Relaxed structures from a DFT study of Si on W's site at the ⟨100⟩ edge dislocation in W (Im-3m)

They can include metastable forms and reference structures, such as a clean host or a free molecule. Learned potentials proposed many of the starting structures, and made any amorphous part.

The defect in the dipole's cell (SiW587), relaxed in PBEsol with the first 380 atoms held:
588
Lattice="33.445 0 0 0.0809 31.2054 2.2307 0 0 8.9226" pbc="T T T"
W 2.45 0.112 2.232
W 15.821 0.064 2.232
W 5.795 0.27 2.232
W 12.425 0.322 2.232
W 9.115 0.389 2.233
W 24.232 1.835 2.231
W 20.968 1.888 2.232
W 27.504 1.912 2.231
W 30.802 2.045 2.232
W 17.658 2.068 2.232
W 0.664 2.185 2.232
W 3.999 2.333 2.232
W 14.274 2.309 2.232
W 7.396 2.539 2.232
W 10.779 2.627 2.232
W 22.636 4.068 2.231
W 25.859 4.076 2.231
W 19.402 4.161 2.232
W 29.096 4.163 2.231
W 16.137 4.323 2.232
W 32.348 4.284 2.231
W 2.171 4.414 2.232
W 12.809 4.541 2.233
W 5.481 4.56 2.232
W 8.957 4.834 2.232
W 21.084 6.326 2.231
W 24.266 6.288 2.231
W 27.449 6.329 2.231
W 17.896 6.437 2.232
W 30.641 6.422 2.231
W 0.392 6.541 2.232
W 14.69 6.59 2.232
W 3.595 6.667 2.232
W 11.393 6.681 2.233
W 6.807 6.814 2.232
W 22.718 8.534 2.231
W 25.854 8.534 2.232
W 19.59 8.608 2.232
W 28.993 8.598 2.231
W 16.487 8.743 2.232
W 32.126 8.707 2.232
W 1.792 8.837 2.232
W 13.454 8.913 2.232
W 4.85 8.987 2.232
W 7.802 9.185 2.233
W 10.563 9.183 2.232
W 21.205 10.814 2.231
W 24.3 10.77 2.231
W 27.401 10.803 2.231
W 18.135 10.932 2.232
W 30.495 10.9 2.231
W 0.12 11.032 2.232
W 15.109 11.109 2.232
W 3.159 11.185 2.232
W 12.132 11.34 2.232
W 6.156 11.366 2.233
W 9.147 11.52 2.232
W 31.969 13.237 2.232
W 1.557 13.392 2.232
W 13.679 13.516 2.232
W 4.576 13.559 2.232
W 7.603 13.698 2.233
W 10.657 13.694 2.232
W 33.437 15.603 2.232
W 3.022 15.76 2.233
W 6.063 15.893 2.233
W 9.124 15.944 2.233
W 12.184 15.875 2.233
W 1.46 17.969 2.232
W 4.512 18.101 2.233
W 7.584 18.179 2.233
W 10.661 18.172 2.233
W 2.935 20.306 2.233
W 6.028 20.403 2.233
W 9.13 20.437 2.233
W 1.303 22.499 2.233
W 4.436 22.608 2.233
W 7.576 22.673 2.232
W 10.712 22.672 2.233
W 2.789 24.784 2.233
W 5.981 24.877 2.233
W 9.164 24.918 2.233
W 1.082 26.922 2.233
W 4.334 27.044 2.233
W 7.571 27.131 2.233
W 10.794 27.138 2.233
W 32.765 29.021 2.232
W 2.628 29.161 2.232
W 5.926 29.295 2.233
W 12.462 29.318 2.232
W 9.198 29.371 2.233
W 30.98 31.095 2.232
W 0.782 0.036 4.463
W 4.119 0.189 4.463
W 14.101 0.205 4.463
W 7.46 0.346 4.463
W 10.766 0.388 4.463
W 22.601 1.844 4.462
W 25.863 1.861 4.462
W 19.317 1.969 4.462
W 29.15 1.976 4.462
W 32.454 2.115 4.462
W 15.971 2.182 4.463
W 2.324 2.257 4.463
W 5.684 2.424 4.463
W 12.457 2.529 4.462
W 9.075 2.605 4.463
W 21.022 4.102 4.462
W 24.245 4.059 4.462
W 27.475 4.113 4.462
W 17.77 4.238 4.462
W 30.719 4.221 4.462
W 0.532 4.348 4.462
W 14.488 4.428 4.463
W 3.808 4.481 4.462
W 7.179 4.674 4.463
W 10.594 4.912 4.462
W 22.674 6.297 4.462
W 25.855 6.3 4.462
W 19.489 6.374 4.462
W 29.042 6.37 4.462
W 16.29 6.512 4.463
W 32.237 6.48 4.462
W 1.988 6.603 4.462
W 5.187 6.731 4.463
W 13.061 6.655 4.463
W 8.479 6.904 4.462
W 24.284 8.525 4.462
W 21.151 8.563 4.462
W 27.423 8.559 4.462
W 30.56 8.65 4.462
W 18.032 8.67 4.462
W 0.24 8.77 4.463
W 14.951 8.826 4.463
W 3.329 8.908 4.463
W 11.968 9.009 4.462
W 6.335 9.067 4.464
W 9.197 9.36 4.463
W 22.75 10.782 4.462
W 25.85 10.777 4.462
W 28.95 10.845 4.462
W 19.666 10.865 4.462
W 16.614 11.014 4.463
W 32.033 10.962 4.462
W 1.644 11.107 4.463
W 13.614 11.212 4.463
W 4.661 11.273 4.463
W 7.637 11.475 4.463
W 10.658 11.481 4.463
W 30.446 13.166 4.462
W 0.043 13.313 4.463
W 15.179 13.408 4.463
W 3.068 13.475 4.463
W 6.085 13.639 4.463
W 12.176 13.619 4.463
W 9.13 13.722 4.463
W 31.923 15.524 4.463
W 1.507 15.683 4.463
W 4.54 15.831 4.463
W 13.7 15.797 4.463
W 7.59 15.933 4.464
W 10.656 15.926 4.463
W 33.387 17.894 4.463
W 2.984 18.04 4.463
W 12.194 18.133 4.463
W 6.046 18.15 4.464
W 9.123 18.187 4.464
W 1.396 20.244 4.463
W 4.48 20.361 4.463
W 7.579 20.429 4.463
W 10.68 20.424 4.464
W 2.869 22.557 4.463
W 6.007 22.647 4.463
W 9.146 22.681 4.463
W 1.193 24.726 4.463
W 4.387 24.836 4.464
W 7.574 24.906 4.463
W 10.756 24.91 4.463
W 32.898 26.858 4.463
W 2.711 26.986 4.463
W 5.955 27.093 4.463
W 9.185 27.148 4.463
W 12.408 27.104 4.463
W 0.975 29.091 4.463
W 4.28 29.231 4.463
W 14.113 29.237 4.463
W 7.566 29.345 4.463
W 10.829 29.363 4.463
W 29.31 31.017 4.463
W 32.647 31.17 4.463
W 2.45 0.112 6.693
W 15.821 0.064 6.694
W 5.795 0.27 6.694
W 12.425 0.322 6.694
W 9.115 0.389 6.694
W 24.232 1.835 6.693
W 20.968 1.888 6.693
W 27.504 1.912 6.693
W 30.802 2.045 6.693
W 17.658 2.068 6.693
W 0.664 2.185 6.693
W 3.999 2.333 6.693
W 14.274 2.309 6.694
W 7.396 2.539 6.694
W 10.779 2.627 6.694
W 22.636 4.068 6.693
W 25.859 4.076 6.693
W 19.402 4.161 6.693
W 29.096 4.163 6.693
W 16.137 4.323 6.693
W 32.348 4.284 6.693
W 2.171 4.414 6.693
W 12.809 4.541 6.694
W 5.481 4.56 6.694
W 8.957 4.834 6.694
W 21.084 6.326 6.693
W 24.266 6.288 6.693
W 27.449 6.329 6.693
W 17.896 6.437 6.693
W 30.641 6.422 6.693
W 0.392 6.541 6.693
W 14.69 6.59 6.693
W 3.595 6.667 6.693
W 11.393 6.681 6.694
W 6.807 6.814 6.693
W 22.718 8.534 6.693
W 25.854 8.534 6.693
W 19.59 8.608 6.693
W 28.993 8.598 6.693
W 16.487 8.743 6.693
W 32.126 8.707 6.693
W 1.792 8.837 6.693
W 13.454 8.913 6.693
W 4.85 8.987 6.694
W 7.802 9.185 6.694
W 10.563 9.183 6.694
W 21.205 10.814 6.693
W 24.3 10.77 6.692
W 27.401 10.803 6.693
W 18.135 10.932 6.693
W 30.495 10.9 6.693
W 0.12 11.032 6.693
W 15.109 11.109 6.693
W 3.159 11.185 6.693
W 12.132 11.34 6.693
W 6.156 11.366 6.694
W 9.147 11.52 6.694
W 31.969 13.237 6.693
W 1.557 13.392 6.693
W 13.679 13.516 6.694
W 4.576 13.559 6.694
W 7.603 13.698 6.694
W 10.657 13.694 6.694
W 33.437 15.603 6.694
W 3.022 15.76 6.694
W 6.063 15.893 6.694
W 9.124 15.944 6.694
W 12.184 15.875 6.694
W 1.46 17.969 6.694
W 4.512 18.101 6.694
W 7.584 18.179 6.694
W 10.661 18.172 6.694
W 2.935 20.306 6.694
W 6.028 20.403 6.694
W 9.13 20.437 6.694
W 1.303 22.499 6.694
W 4.436 22.608 6.694
W 7.576 22.673 6.694
W 10.712 22.672 6.694
W 2.789 24.784 6.694
W 5.981 24.877 6.694
W 9.164 24.918 6.694
W 1.082 26.922 6.694
W 4.334 27.044 6.694
W 7.571 27.131 6.694
W 10.794 27.138 6.694
W 32.765 29.021 6.693
W 2.628 29.161 6.694
W 5.926 29.295 6.694
W 12.462 29.318 6.694
W 9.198 29.371 6.694
W 30.98 31.095 6.693
W 0.782 0.036 8.924
W 4.119 0.189 8.924
W 14.101 0.205 8.925
W 7.46 0.346 8.925
W 10.766 0.388 8.925
W 22.601 1.844 8.924
W 25.863 1.861 8.924
W 19.317 1.969 8.924
W 29.15 1.976 8.924
W 32.454 2.115 8.924
W 15.971 2.182 8.924
W 2.324 2.257 8.924
W 5.684 2.424 8.925
W 12.457 2.529 8.924
W 9.075 2.605 8.925
W 21.022 4.102 8.924
W 24.245 4.059 8.924
W 27.475 4.113 8.924
W 17.77 4.238 8.924
W 30.719 4.221 8.924
W 0.532 4.348 8.924
W 14.488 4.428 8.925
W 3.808 4.481 8.924
W 7.179 4.674 8.924
W 10.594 4.912 8.924
W 22.674 6.297 8.924
W 25.855 6.3 8.924
W 19.489 6.374 8.924
W 29.042 6.37 8.923
W 16.29 6.512 8.924
W 32.237 6.48 8.924
W 1.988 6.603 8.924
W 5.187 6.731 8.925
W 13.061 6.655 8.925
W 8.479 6.904 8.924
W 24.284 8.525 8.924
W 21.151 8.563 8.924
W 27.423 8.559 8.924
W 30.56 8.65 8.924
W 18.032 8.67 8.924
W 0.24 8.77 8.924
W 14.951 8.826 8.924
W 3.329 8.908 8.924
W 11.968 9.009 8.924
W 6.335 9.067 8.925
W 9.196 9.36 8.925
W 22.75 10.782 8.924
W 25.85 10.777 8.924
W 28.95 10.845 8.924
W 19.666 10.865 8.924
W 16.614 11.014 8.925
W 32.033 10.962 8.924
W 1.644 11.107 8.925
W 13.614 11.212 8.924
W 4.661 11.273 8.925
W 7.637 11.475 8.925
W 10.658 11.481 8.925
W 30.446 13.166 8.924
W 0.043 13.313 8.925
W 15.179 13.408 8.924
W 3.068 13.475 8.924
W 6.085 13.639 8.925
W 12.176 13.619 8.925
W 9.13 13.722 8.925
W 31.923 15.524 8.924
W 1.507 15.683 8.924
W 4.54 15.831 8.924
W 13.7 15.797 8.924
W 7.59 15.933 8.924
W 10.656 15.926 8.924
W 33.387 17.894 8.923
W 2.984 18.04 8.924
W 12.194 18.133 8.924
W 6.046 18.15 8.924
W 9.123 18.187 8.924
W 1.396 20.244 8.924
W 4.48 20.361 8.924
W 7.579 20.429 8.924
W 10.68 20.424 8.924
W 2.869 22.557 8.924
W 6.007 22.647 8.924
W 9.146 22.681 8.924
W 1.193 24.726 8.924
W 4.387 24.836 8.924
W 7.574 24.906 8.924
W 10.756 24.91 8.924
W 32.898 26.858 8.924
W 2.711 26.986 8.924
W 5.955 27.093 8.924
W 9.185 27.148 8.924
W 12.408 27.104 8.924
W 0.975 29.091 8.924
W 4.28 29.231 8.924
W 14.113 29.237 8.924
W 7.566 29.345 8.924
W 10.829 29.363 8.924
W 29.31 31.017 8.923
W 32.647 31.17 8.924
W 22.773 13.033 2.231
W 25.85 13.031 2.231
W 19.711 13.128 2.232
W 28.918 13.111 2.231
W 16.681 13.3 2.232
W 21.247 15.32 2.231
W 24.312 15.262 2.231
W 27.368 15.325 2.231
W 18.215 15.489 2.232
W 30.406 15.455 2.231
W 15.206 15.699 2.232
W 22.776 17.494 2.231
W 25.821 17.531 2.231
W 19.746 17.661 2.231
W 28.84 17.669 2.231
W 31.865 17.821 2.232
W 16.746 17.895 2.232
W 13.72 18.074 2.232
W 24.263 19.705 2.231
W 21.294 19.809 2.231
W 27.234 19.889 2.231
W 30.247 20.035 2.231
W 18.322 20.082 2.232
W 33.301 20.177 2.232
W 15.297 20.276 2.232
W 12.226 20.395 2.232
Si 22.804 21.867 2.231
W 25.494 22.108 2.23
W 28.523 22.241 2.232
W 20.051 22.255 2.232
W 31.617 22.372 2.232
W 16.973 22.458 2.232
W 13.85 22.601 2.232
W 22.112 24.326 2.232
W 26.601 24.435 2.232
W 29.829 24.542 2.232
W 18.771 24.593 2.232
W 33.035 24.664 2.232
W 15.555 24.77 2.232
W 12.352 24.882 2.232
W 24.21 26.285 2.231
W 20.768 26.576 2.232
W 27.977 26.655 2.232
W 31.26 26.791 2.232
W 17.343 26.869 2.232
W 14.043 27.043 2.232
W 22.622 28.626 2.232
W 25.994 28.635 2.231
W 19.204 28.872 2.232
W 29.439 28.878 2.232
W 15.787 29.131 2.232
W 24.313 30.811 2.231
W 20.998 30.905 2.232
W 27.625 30.927 2.232
W 17.616 31.132 2.232
W 24.144 21.947 4.425
W 24.311 13.02 4.462
W 21.238 13.069 4.462
W 27.386 13.062 4.462
W 18.191 13.205 4.463
W 22.778 15.275 4.462
W 25.843 15.284 4.46
W 19.728 15.396 4.46
W 28.889 15.388 4.462
W 16.711 15.597 4.463
W 24.303 17.489 4.462
W 21.252 17.562 4.464
W 27.333 17.596 4.459
W 30.353 17.745 4.462
W 18.247 17.783 4.461
W 15.237 17.994 4.462
W 22.771 19.7 4.462
W 25.759 19.785 4.463
W 19.804 19.957 4.465
W 28.744 19.957 4.46
W 31.773 20.106 4.462
W 16.813 20.189 4.46
W 13.764 20.344 4.463
W 21.458 22.094 4.454
W 27.035 22.17 4.454
W 30.074 22.306 4.461
W 18.489 22.362 4.457
W 33.181 22.437 4.463
W 15.407 22.539 4.46
W 12.283 22.647 4.462
W 24.937 24.418 4.474
W 20.407 24.48 4.46
W 28.228 24.485 4.462
W 31.437 24.602 4.463
W 17.17 24.689 4.461
W 13.952 24.835 4.463
W 22.561 26.407 4.465
W 26.299 26.57 4.462
W 29.63 26.729 4.463
W 19.024 26.752 4.458
W 15.685 26.965 4.461
W 24.319 28.572 4.459
W 20.935 28.722 4.458
W 27.758 28.79 4.461
W 17.487 29.011 4.462
W 31.11 28.952 4.462
W 22.66 30.836 4.462
W 25.963 30.848 4.463
W 19.319 31.01 4.462
W 22.773 13.032 6.692
W 25.85 13.032 6.692
W 19.711 13.129 6.693
W 28.918 13.11 6.692
W 16.681 13.3 6.693
W 21.249 15.322 6.692
W 24.311 15.266 6.692
W 27.367 15.328 6.692
W 18.217 15.491 6.693
W 30.405 15.455 6.693
W 15.208 15.7 6.693
W 22.775 17.511 6.693
W 25.824 17.53 6.692
W 19.743 17.665 6.692
W 28.843 17.668 6.693
W 31.866 17.82 6.693
W 16.743 17.897 6.693
W 13.719 18.074 6.693
W 24.281 19.7 6.693
W 21.28 19.81 6.693
W 27.248 19.875 6.692
W 30.253 20.033 6.693
W 18.316 20.085 6.693
W 33.303 20.176 6.693
W 15.294 20.275 6.693
W 12.225 20.395 6.693
W 22.835 21.916 6.692
W 25.581 22.073 6.692
W 28.548 22.235 6.693
W 19.972 22.267 6.693
W 31.623 22.371 6.693
W 16.951 22.459 6.693
W 13.847 22.602 6.694
W 22.046 24.393 6.693
W 26.601 24.431 6.693
W 29.827 24.541 6.693
W 18.77 24.603 6.693
W 33.034 24.664 6.694
W 15.554 24.771 6.693
W 12.352 24.882 6.693
W 24.206 26.306 6.692
W 20.716 26.618 6.693
W 27.975 26.655 6.693
W 31.26 26.792 6.693
W 17.332 26.873 6.693
W 14.041 27.045 6.693
W 22.618 28.629 6.693
W 25.993 28.632 6.692
W 19.194 28.88 6.693
W 29.439 28.878 6.693
W 15.787 29.131 6.694
W 24.312 30.811 6.693
W 20.996 30.904 6.693
W 27.625 30.927 6.693
W 17.612 31.134 6.693
W 24.311 13.02 8.923
W 21.238 13.069 8.924
W 27.386 13.062 8.923
W 18.191 13.205 8.923
W 22.778 15.275 8.923
W 25.843 15.284 8.925
W 19.728 15.396 8.925
W 28.889 15.388 8.923
W 16.711 15.597 8.923
W 24.303 17.489 8.923
W 21.252 17.562 8.921
W 27.333 17.596 8.925
W 30.353 17.745 8.924
W 18.247 17.784 8.925
W 15.237 17.994 8.924
W 22.772 19.7 8.923
W 25.759 19.786 8.922
W 19.804 19.957 8.92
W 28.744 19.957 8.926
W 31.773 20.106 8.924
W 16.814 20.189 8.925
W 13.764 20.344 8.924
W 21.459 22.093 8.932
W 27.036 22.17 8.931
W 30.074 22.306 8.925
W 18.49 22.363 8.928
W 33.182 22.437 8.925
W 15.407 22.539 8.927
W 12.283 22.647 8.925
W 24.937 24.419 8.914
W 20.408 24.48 8.926
W 28.228 24.485 8.924
W 31.437 24.602 8.924
W 17.17 24.689 8.925
W 13.952 24.836 8.924
W 22.561 26.407 8.922
W 26.3 26.57 8.925
W 29.63 26.729 8.924
W 19.024 26.751 8.929
W 15.685 26.965 8.925
W 24.319 28.571 8.926
W 20.934 28.722 8.929
W 27.758 28.791 8.924
W 17.487 29.011 8.925
W 31.11 28.952 8.924
W 22.66 30.836 8.924
W 25.964 30.849 8.923
W 19.319 31.01 8.924
W 24.145 21.948 8.959
